Q: What does DFT-r2SCAN give for Rb2BaNb2O7 (space group Fmm2)?
A: The cell volume per atom is 15.6 Å³/atom.

Task: estimate the DFT-r2SCAN result for TbAuSb2 (space group P4/nmm, no. 129).
Answer: cell volume per atom 24.2 Å³/atom

Task: estimate the DFT-HSE06 result for NaLa5Mg4W4O24 (space group Cm, no. 8).
Answer: cell volume per atom 12.7 Å³/atom

Q: What does DFT-r2SCAN give for Ce2CoSi2 (space group C2/m, no. 12)?
A: The cell volume per atom is 20.1 Å³/atom.